DFT results

tetragonal Sc2Al5Si in No. 123 by DFT-PBEsol -> density 3.19 g/cm³, energy above competing phases 37 meV/atom, states at Fermi level 0.39 per eV per atom
MoOF3 in Cm by r²SCAN+U+rVV10 -> density 4.52 g/cm³, energy above competing phases 2 meV/atom